Computed values

(101) surface of α-cristobalite SiO2 with a single-silanol density of 4.9 nm⁻², C atom (in C9H22N3, which has no bond to the surface; bonded to H, N and 2 C; one of 2 alike) of reacted N,N'-diisopropyl-N'',N''-dimethylguanidine (turned into C9H22N3 (with H from the slab, with no bond to the surface)), coverage 0.61 per nm² | PBEsol ΔSCF on r²SCAN+rVV10 geometries (remark: not checked against measurements; other products may be lower) | core-level C 1s binding-energy shift (relative to C bonded to H, N and 2 C in gaseous Hguan, 1.45, 1.52 and 1.53 Å from its heavy neighbours): 1.23 eV